According to HSE06 (relaxed in HSE06), a-InGaZnO4 with interstitial O (at a site where it rests at charge 0 as a peroxide ion, with O bonded to In at 2.12 Å, In at 2.16 Å, and O bonded to In at 2.11 Å) (remark: a learned potential made the glass; not checked against measurements, and a related check on crystals missed; one site in one model) has an effective correlation energy U_eff of -0.26 eV.
According to r2SCAN, an O atom (bonded to 2 In and 2 Zn; to 3 In and 1 Zn without the defect; 3.01 Å from the defect) at an O vacancy holding two H (charge 0; as two H on metals; the missing O was bonded to 3 In and 1 Zn; nearest metals In at 2.0 Å, In at 2.2 Å, In at 2.3 Å, Zn at 3.1 Å and Ga at 3.6 Å) in In-Ga-Zn oxide (amorphous, 2:1:1 metal atomic ratio) (remark: such values missed their lab check; a learned potential made the glass) has a ¹⁷O C_Q of -2.69 MHz and a quadrupolar asymmetry parameter ηQ of 0.48.
According to r2SCAN, Si3N4 (trisilicon tetranitride) (space group P6_3/m) (β-Si3N4 structure, equibiaxial tensile strain in the (11-20) plane, out-of-plane lattice relaxed) (remark: not checked against measurements; in r2SCAN an instability sets in before the peak) has an ideal-strength-to-biaxial-modulus ratio of 0.105.
At the optB88-vdW//rev-vdW-DF2 level, the reaction Co(iPr-amd)2* → Co(CH3CH(CH3)NC(CH2)NCH(CH3)CH3)(iPr-amd)* + H* on Si-terminated CoSi2(111) precovered with 5.4 Cl per nm² (1.49 nm² cell, iPr-amd: N,N'-diisopropylacetamidinate) (remark: the same calculation in rev-vdW-DF2 missed its lab check on clean surfaces' barriers) shows an apparent activation barrier, referenced to the gas-phase reactant of -1.31 eV.
According to B3LYP-D4/C-PCM, F⁻-mediated splitting of SiF3-OSi(OH)F2 (SiO2 model cluster) at its Si–O bond under aqueous conditions (3 extra explicit H2O, [etchant] = 1 M, associative pathway) (remark: this method missed its lab check) has a Gibbs free energy rise ΔG (25 °C, between the two barrier-defining points of ωB97M-V) of 44.7 kJ mol⁻¹.
According to RPBE on rescaled rev-vdW-DF2 geometries, subsurface interstitial H under the stepped Ir(211) surface (the most weakly bound atom of an adsorbed layer of 9.6 H atoms/nm² (7 per cell), with the others left on the surface, most stable site 2.15 to 4.3 Å deep) (remark: the same calculation in rev-vdW-DF2 missed its lab check on pure metals) has a relative energy (on-surface hydrogen taken as zero) of 1.40 eV.
At the DD-r2SCAN level, substitutional selenium in Ge (germanium) (net magnetization 1 μB (q = +1), 0 μB (q = 0)) (remark: such values missed their lab check) shows a photon energy of vertical emission on electron capture at charge +1, if radiative of 0.21 eV, a vertical electron photoionization energy of the defect in charge state 0 of 0.22 eV, a vertical emission energy for radiative hole capture at charge state 0 of 0.48 eV and a vertical optical transition energy for hole ionization at q = +1 of 0.50 eV.
According to HSE06 on r2SCAN+rVV10 geometries, the polar Pca2₁ phase of Hf0.5Zr0.5O2 with 6.25 cat.% Ce (in-plane cell vectors of the polar phase's (111) plane scaled by +1% biaxial strain, own orientation of lowest energy, one special quasi-random Hf15Zr15Ce2O64 cell) (remark: not checked against measurements) has a calculated band-gap energy (counting any defect levels) of 3.9 eV.